Formula & Symmetry & Case & Method & Calculated band gap [eV] \\
\hline
MgCu$_2$SiSe$_4$ & Pmn2$_1$ & +2.4% strain applied along the [010] axis & DFT (LDA) & 0.72 \\